Within mBEEF, SrCa2As2 in P-3m1, #164 is found to have a formation enthalpy of -1.3 eV/atom. Within SevenNet-0 (machine-learned potential), ordered Cd0.25Hg0.25Zn0.5Se in R3m, #160 (remark: without LO-TO splitting) is found to have a highest-frequency Γ mode without LO–TO splitting of 202 cm-1. Within HSE, TiPt4Al in Cmmm, #65 (ε_biax = +3% in the (001) plane, all other strains zero) (remark: without LO-TO splitting) is found to have a highest-frequency Γ mode without LO–TO splitting of 344 cm-1. Sn4AsI3Br2 in C2/m, #12 was studied in HSE, where its calculated E_gap equals 0.8 eV.